Simulation summary

Compound	Case	Functional	Remark	Net spin moment (charge state -4) [μB]	Shortest distance across the vacancy, C-C (charge state -4) [Å]
V_Si near the interface of SiO2 on the 4H polytype of SiC, (1-100) face	3.8 Å into the 4H-SiC from interface 2, at a site bonded to 4 C	DFT-HSE06	one site in one model	0.00	3.38